First-principles data

NiSnSe (space group P213) / r2SCAN / nearest-neighbour bond length d(Ni–Se): 2.44 Å / nearest-neighbour bond length d(Ni–Sn): 2.58 Å
YK₂RbF₆ (space group P2₁/c) / r2SCAN / nearest-neighbour bond length d(Y–F): 2.16 Å / nearest-neighbour bond length d(K–F): 2.62 Å / nearest-neighbour bond length d(Rb–F): 2.67 Å